4H-SiC (P6₃mc), substitutional Ir impurity at the C site (IrC), 4H, C(k) site, q = +1, defect concentration 1×10²⁰ cm⁻³, free-carrier scattering neglected by r2SCAN + T-matrix and Boltzmann transport (remark: this method missed its lab check on dopants that give free carriers; the defect's scattering is probably a little low) → mean phonon-defect scattering rate from the force-constant change alone (2 THz) 0.12 ns⁻¹, mean phonon-defect scattering rate from the force-constant change alone (3 THz) 0.68 ns⁻¹, mean phonon-defect scattering rate from the force-constant change alone (4 THz) 4.9 ns⁻¹, mean phonon-defect scattering rate from the force-constant change alone (6 THz) 85 ns⁻¹, mean phonon-defect scattering rate from the force-constant change alone (8 THz) 110 ns⁻¹, mean phonon-defect scattering rate from the force-constant change alone (12 THz) 100 ns⁻¹